DFT results

ScPb₂TaO₆ (Amm2, No. 38), neutral vacant oxygen site (next to 1 Pb, 1 Sc and 1 Ta), 30 atoms per supercell, pure elements as reference
functional: MACE-MPA-0 (machine-learned potential)
E_f: 5.30 eV

(010)-oriented Ti₃Cu₂Al surface (Pmmn, No. 59), 16.7 Å thick layer
functional: DFT (PBE)
E_vac − EF: 3.26 eV

Nb₅Se₄ (I4/m, No. 87), neutral vacant niobium site (7-fold site), periodic cell with 27 atoms
functional: GFN1-xTB (tight binding)
near-Fermi-level density of states (DOS, window half-width ≈ 0.4 eV): 1.423 states/eV per atom

(100)-oriented RuCuAl₄ surface (I422, No. 97), 8.9 Å thick layer
functional: r2SCAN meta-GGA
mean nearest-neighbour distance: 2.507 Å
film thickness (nucleus to nucleus): 7.226 Å
minimum interatomic distance: 2.472 Å

(11-20)-oriented δ-WN surface (P-6m2, No. 187), 5.7 Å thick layer
functional: DFT (PBE)
remark: doubtful: it includes the strain energy of another functional's geometry
γ_surf: 2.01 J m-2

Ca₂Ge (Fm-3m, No. 225), neutral calcium self-interstitial, supercell of 48 atoms, under germanium-rich conditions
functional: PET-OMat-S (machine-learned potential)
E_f: 1.29 eV

ordered W₀.₅Mo₀.₅SSe (Cm, No. 8), sheet, 3-layer
functional: r2SCAN meta-GGA
CBM depth below vacuum: 4.12 eV

C14 HfAl2 (P63/mmc), Sc substituting for Hf, 1 in 12
functional: r2SCAN meta-GGA
near-Fermi-level density of states (DOS, window half-width ≈ 0.4 eV): 0.351 states/eV per atom